Calculated properties

* gaseous HNSi, name: iminosilylene: binary-encounter-Bethe (BEB) theory on Hartree-Fock orbitals with an ωB97M-V threshold (remark: not checked against measurements) electron-impact ionization rate coefficient (Maxwellian electrons, kT = 2 eV) 2.4e-16 m³/s, electron-impact ionization rate coefficient (Maxwellian electrons, kT = 3 eV) 1.9e-15 m³/s, electron-impact ionization rate coefficient (Maxwellian electrons, kT = 5 eV) 1.1e-14 m³/s, electron-impact ionization rate coefficient (Maxwellian electrons, kT = 10 eV) 5e-14 m³/s